Computed values

HSE06 predicts that a native Hf interstitial in monoclinic HfO2 (#14) (charge +1, spin 1/2, about C1 symmetry, nucleus: Hf with 7 O at 2.04 to 2.25 Å, 5.26 Å from the atom with the most spin) (remark: hardly checked against measurements for such a metal; the orbital term is left out, and may be large; the isotropic part lacks core polarization) has a ¹⁷⁷Hf HFC principal value Aii (lowest in magnitude) of 12.7 MHz, a ¹⁷⁷Hf A-tensor eigenvalue of intermediate magnitude of 12.9 MHz and a ¹⁷⁷Hf principal hyperfine coupling constant (largest in magnitude) of 14.2 MHz.